Computed values

PBE run on CsLiSO4 [P63] finished: minimum optical phonon frequency ω_min at the Γ point (imaginary modes negative) = 51.08 1/cm, one-third of the trace of the high-frequency dielectric tensor = 2.358, directionally averaged long-wavelength refractive index = 1.536, signed birefringence (nε − nω) = -0.003
PET-MAD-S 1.6 (machine-learned potential) run on CdZnO2 [P-4m2] finished: minimum optical phonon frequency ω_min at the Γ point (imaginary modes negative) = 100.5 1/cm
Stillinger-Weber (force field) run on Zn4SSe2Te [I-4] finished: minimum optical phonon frequency ω_min at the Γ point (imaginary modes negative) = 113.2 1/cm
PBEsol run on alpha-Co [P6₃/mmc], +3.6% biaxial (0001) strain at constant perpendicular cell length finished: minimum optical phonon frequency ω_min at the Γ point (imaginary modes negative) = 146.2 1/cm
PBE+D3 run on trigonal Se [P3221], at 2 GPa finished: minimum optical phonon frequency ω_min at the Γ point (imaginary modes negative) = 135.4 1/cm
PBE run on Lu₂O₃ [P3̄m1], same cell size and shape as La₂O₃ finished: minimum optical phonon frequency ω_min at the Γ point (imaginary modes negative) = -138.6 1/cm, one-third of the trace of the high-frequency dielectric tensor = 4.427; vs experimental value: unstrained Lu2O3 (Ia-3): electronic permittivity = 4
MACE-MPA-0 (machine-learned potential) run on NiCu4 [R-3m] finished: minimum optical phonon frequency ω_min at the Γ point (imaginary modes negative) = 67.24 1/cm
PET-OMat-S (machine-learned potential) run on InGa₃Al₂N₆ [P4̄m2], -2.25% biaxial (110) strain at constant perpendicular cell length finished: minimum optical phonon frequency ω_min at the Γ point (imaginary modes negative) = 91.77 1/cm
PET-MAD-S 1.6 (machine-learned potential) run on Mg₅Cd₃S₈ [P4̄2m] finished: minimum optical phonon frequency ω_min at the Γ point (imaginary modes negative) = 55.71 1/cm
GFN1-xTB (tight binding) run on In₅BN₆ [P31m] finished: minimum optical phonon frequency ω_min at the Γ point (imaginary modes negative) = 80.87 1/cm
PET-MAD-S 1.6 (machine-learned potential) run on Nb₂Se₈I [I422] finished: minimum optical phonon frequency ω_min at the Γ point (imaginary modes negative) = 35.16 1/cm
PET-OMAD-S (machine-learned potential) run on Ta₃VO₁₀ [Amm2] finished: minimum optical phonon frequency ω_min at the Γ point (imaginary modes negative) = -108.6 1/cm